{"formula": "MgZnO2", "sg": "P3m1", "case": "P3m1-type order, 17% pairs of dissimilar atoms", "xc": "PBEsol", "remark": "doubtful: it includes the strain energy of another functional's geometry", "energy relative to the P3m1 order with 33% unlike pairs [meV/atom]": 2.357}
{"formula": "MgZn2O3", "sg": "P3m1", "case": "P3m1-type order, 17% pairs of dissimilar atoms", "xc": "HSE06", "remark": "doubtful: it includes the strain energy of another functional's geometry", "energy relative to the P3m1 order with 33% unlike pairs [meV/atom]": 2.274}